At the r²SCAN level, BaInNb2O6(1 0 0) (space group Fm-3m) shows a surface energy of 0.88 J m⁻².